Simulation summary

[hybrid DFT (HSE06)] Hf2Ir2SnTe (space group P-4m2, tetragonal): computed Eg^dir = 1.07 eV